First-principles data

NbCeN3 (space group P21/m) | r2SCAN | number of electrons in occupied 5d states per Ce atom: 1.6 | VBM-referenced center of mass of the occupied Ce 5d partial DOS: -2.95 eV | number of electrons in occupied 4f states per Ce atom: 1.0 | VBM-referenced center of mass of the occupied Ce 4f partial DOS: -1.26 eV | number of electrons in occupied 4d states per Nb atom: 3.0 | VBM-referenced center of mass of the occupied Nb 4d partial DOS: -3.36 eV
CaHf(SO4)3 (space group R3c) | r2SCAN | number of electrons in occupied 5d states per Hf atom: 1.7 | VBM-referenced center of mass of the occupied Hf 5d partial DOS: -4.63 eV | number of electrons in occupied 3p states per S atom: 1.2 | VBM-referenced center of mass of the occupied S 3p partial DOS: -6.09 eV | number of electrons in occupied 2p states per O atom: 4.9 | VBM-referenced center of mass of the occupied O 2p partial DOS: -2.83 eV
β-TeI | r2SCAN+rVV10 | number of electrons in occupied 5s states per Te atom: 1.9 | VBM-referenced center of mass of the occupied Te 5s partial DOS: -11.20 eV | number of electrons in occupied 5p states per Te atom: 3.8 | VBM-referenced center of mass of the occupied Te 5p partial DOS: -3.08 eV | number of electrons in occupied 5p states per I atom: 5.2 | VBM-referenced center of mass of the occupied I 5p partial DOS: -1.81 eV
Hg2ZrMg (space group P4/mmm) | r2SCAN | number of electrons in occupied 4d states per Zr atom: 3.5 | centre of gravity of the occupied Zr 4d states with respect to the Fermi energy: -1.60 eV | number of electrons in occupied 5d states per Hg atom: 9.9 | centre of gravity of the occupied Hg 5d states with respect to the Fermi energy: -7.94 eV